Simulation summary

Calculations on O on the N site of a two-Si-coordinated N dangling bond near the interface of Si3N4 on the polar surfaces of Al0.25Ga0.75N (N-face (000-1) Al0.25Ga0.75N/a-Si3N4 interface 2, 1.8 Å into the Si3N4) with HSE06 (remark: one site in one model; not checked against measurements) yield a reaction energy for passivation exchanging atoms with gas-phase O2 and N2, Fermi level at mid-gap of Al0.25Ga0.75N, exothermic negative of -4.34 eV.